Calculated properties

According to perturbation theory (r²SCAN), Al2ZnAs4 (P2_1) (temperature: 300, bands: hse06, carriers: holes, doping: 19) has an ε∞ (AMSET input) of 9.7.
At the r²SCAN's bands fitted to HSE06's (with spin-orbit coupling) level, Ba2HgCdTe4 (P21/m) (temperature: 300, bands: hse06, carriers: electrons, doping: 19) shows an electronic band gap used (HSE06 hybrid functional, spin-orbit effects included) of 1.52 eV.
At the DD-r²SCANH with spin-orbit coupling level, InBe2AgTe4 (I-4) shows a DD-r²SCANH Eg(min. direct) − Eg(fundamental) of 0.02 eV.
According to r²SCAN+rVV10, In2AgSe3I (P1) has a formation energy of -0.53 eV/atom.